Simulation summary

[scalar-relativistic r²SCAN] Tc + Pb system (two neutral atoms in free space), lowest electronic state found, spin-unrestricted: S² expectation value at an internuclear distance of 0.4 Å = 3.76, S² expectation value at an internuclear distance of 0.45 Å = 3.76, S² expectation value at an internuclear distance of 0.5 Å = 0.75, S² expectation value at an internuclear distance of 0.6 Å = 0.75, S² expectation value at an internuclear distance of 0.7 Å = 0.75, S² expectation value at an internuclear distance of 0.8 Å = 0.76